First-principles data

Within r2SCAN+rVV10, C8H16 [P21/c] is found to have an electron mass (normal to the ab plane) of 1.0 m_e, an electron mass (along b) of 1.5 m_e and an electron mass (along a) of 2.0 m_e.
Within r2SCAN, V2W2Mo5 [P-1] is found to have a colour CIELAB (L*) of 80, a colour CIELAB (a*) of 1, a colour CIELAB (b*) of 1 and a colour CIELAB (C*) of 1.
Pd3TlH [Pm-3m] was studied in HSE06, where its theoretical band gap equals 0.00 eV.
Within r2SCAN, BaIn3Sn [Cmcm] is found to have an energy of formation of -0.47 eV per atom.
Within r2SCAN+rVV10, La4CN [P2/m] is found to have a shear modulus of 13.4 GPa, a Young's modulus of 36.3 GPa, a Poisson ratio of 0.35, a density of 6.08 g/cm³, a hydrostatic bulk modulus of 39.6 GPa and a universal anisotropy index of 10.
Within r2SCAN, Li6Mg3Tl [P21/m] is found to have a reflectance (450 nm) of 78 %, a reflectance (550 nm) of 79 %, a reflectance (633 nm) of 75 % and a reflectance (650 nm) of 74 %.
alpha-CsPbI3 [Pm-3m] was studied in r2SCAN+rVV10, where its band centre from the valence band top (filled shells, I 5p) equals -2.00 eV.
Within r2SCAN, Zr7O11N2 [P1] is found to have a hole mass (along c) of 3.7 m_e and a hole mass (at 17° from a) of 14 m_e.
Within r2SCAN+rVV10, La4SbTe3 [I4/mmm] (remark: metallic, and in good metals electrons carry most of the heat) is found to have a bulk over shear modulus of 2.05, a longitudinal sound speed of 3.91 km/s, a transverse sound speed of 2.13 km/s, a mean sound speed of 2.37 km/s, a Debye temperature of 218 K and a minimum lattice thermal conductivity of 0.43 W/(m K).
Within r2SCAN, La2Pd3CuGe4 [P-4m2] is found to have a mean Bader charge (La) of 1.60 e, a mean Bader charge (Pd) of -0.80 e, a mean Bader charge (Cu) of -0.16 e and a mean Bader charge (Ge) of -0.16 e.
C2H7N4O5PZn [P21/c] was studied in r2SCAN + SOC, where its r2SCAN gap with the coupling equals 4.96 eV.
Within r2SCAN, Cu2CdGeSe2S2 [C2] is found to have an energy of formation of -0.47 eV per atom.
Ca3Fe2Sn7 [Cmmm] was studied in r2SCAN, where its largest spin moment within a sphere equals 2.50 μB.
Within r2SCAN, Ti4CuZn5 [P4/mmm] is found to have a reflectance (450 nm) of 50 %, a reflectance (550 nm) of 49 %, a reflectance (633 nm) of 51 % and a reflectance (650 nm) of 52 %.
Y3Pd2Al9 [Immm] was studied in r2SCAN, where its states at the Fermi level equals 0.31 per eV per atom.
Ti8In4BN3 [P-3m1] was studied in r2SCAN, where its mean interband ε2 from 800 to 2500 nm equals 31.